First-principles data

r2SCAN predicts that Ca₂In₅Si in P4/mmm has a solar absorptance of a flat surface of 18 %, a plasmonic figure of merit −ε′/ε″ at 532 nm of 1.60, a reflectance at 532 nm of 80 %, a visible light transmission (VLT) at 10 nm film thickness of 22 % and a reflectance contrast between polarisations at 532 nm of 2 points. HSE06 predicts that Li2InGaO4 in I-4 has a theoretical bandgap energy of 3.94 eV. r²SCAN+rVV10 gives Ag₂ZnTeI₂ in Pmn2₁ a ρ_calc of 5.73 g/cc, a formation energy with respect to competing phases of 41 meV/atom and an atomisation energy per atom of 2.57 eV atom⁻¹. a learned potential, harmonic, on a structure that the potential relaxed and DFT didn't gives Te₇Se₂O₁₈ in C2 a wavenumber of the lowest-lying q = 0 optical phonon computed with an ML potential (negative for an unstable mode) of 31 1/cm, a highest zone-centre mode wavenumber from an ML force field neglecting LO/TO splitting of 969 1/cm, a lowest phonon frequency at cell-doubling wavevectors from a machine-learning potential (negative if imaginary) of 17 1/cm, a largest imaginary phonon frequency from a machine-learning potential (given as negative, 0 if none) of 0 1/cm, a MLIP maximum phonon frequency of 992 1/cm and a first moment of the normalised phonon DOS from a machine-learned potential of 340 1/cm. r²SCAN+rVV10 gives Gd₂SnO₂I₄ in I4/mmm a largest local moment of 6.85 μ_B, a μ_0M_s of 0.00 T and an E(lowest non-FM order) − E(FM) of -5 meV per magnetic atom. r²SCAN+rVV10 gives Ba₄PtSe₃ in R3̄m an ε(0) of 13.3. optB86b-vdW gives BiIrBr6 in R3 an atomic volume of 30.6 Å³/atom. r2SCAN predicts that Pr₂ScIrO₆ in P2₁/c has an ε(0) of 18.8. HSE06 predicts that SrMgSn2O6 in P-31m has a magnetic moment of 0.00 μB per atom. r2SCAN predicts that LiInI in P1̄ has a magnetic moment of 0.00 μB per atom. HSE06 gives cubic perovskite CsCaBr3 in Pm-3m a theoretical bandgap energy of 5.64 eV. r²SCAN, of the electrons alone, at long wavelengths predicts that Rb₃TbF₆ in P2₁/c has an optical index n of 1.415 and a birefringence of 0.006. r2SCAN predicts that Rh₃Te₄ in C2/m has a ρ_calc of 8.75 g/cc, a formation energy with respect to competing phases of -11 meV/atom, an atomisation energy per atom of 4.06 eV atom⁻¹ and an electronic density of states at the Fermi level N(EF) of 0.41 per eV per atom. r2SCAN predicts that ordered Rb₀.₅Li₀.₅F in I4̄2d has a ρ_calc of 3.56 g/cc, a formation energy with respect to competing phases of 44 meV/atom and an atomisation energy per atom of 4.00 eV atom⁻¹. In the lab, CaO2 (CaC2 type, I4/mmm) shows a formation enthalpy of -157.5 kcal/mol (298 K). r2SCAN predicts that CaO₂ in Cmce has an E_f of -2.13 eV atom⁻¹. In experiments on CdIn2Se4 (α, P-42m), the smallest direct gap is 1.64 eV (optical absorption). HSE06 gives CdIn2Se4 in I-42m a theoretical min. direct gap of 1.66 eV. the Wannier-Mott model (on r²SCAN's masses and permittivity) predicts that CsCuSnS₃ in P222₁ has an excitonic binding energy EB from the Mott–Wannier model of 0.070 eV and a Wannier exciton Bohr radius aX of 16.0 angstrom. r²SCAN+rVV10 predicts that UNbVO₈ in P1̄ has an E_f of -2.87 eV atom⁻¹. Measurements on ThTi2O6 (C2/m) find a density of 6.13 g/cm³ (synthetic, calcined hydroxides, X-ray diffraction). r²SCAN+rVV10 predicts that thorium brannerite (ThTi₂O₆) has a ρ_calc of 6.12 g/cc, a formation energy with respect to competing phases of 10 meV/atom and an atomisation energy per atom of 7.37 eV atom⁻¹. r²SCAN+rVV10 gives PbSnCl₄ in P2₁/m an E_f of -1.34 eV atom⁻¹. G₀W₀@r²SCAN predicts that RhNbO₄ in I4₁md (gap: G0W0) has a theoretical minimum direct G0W0 band gap without excitonic effects of 1.95 eV. r²SCAN+rVV10 gives KNaAgBi in P4/nmm an atomic volume of 26.7 Å³/atom. r²SCAN+rVV10 predicts that NaIO₃ in Pnma has a magnetic moment of 0.00 μB per atom. r2SCAN gives LiAgAl₂ in P4/mmm an E_f of -0.12 eV atom⁻¹.